| compound | symmetry | theory | shortest distance from Na to its first shell of neighbours [Å] | longest distance from Na to its first shell of neighbours [Å] |
|---|---|---|---|---|
| NaAuBaTeSe | P2 | r2SCAN | 3.034 | 3.332 |
| TaLa2NaO6 | P2_1/c | r2SCAN | 2.326 | 2.368 |
| ordered K0.5Na0.5NbO3 | Pm | r2SCAN | 2.487 | 3.185 |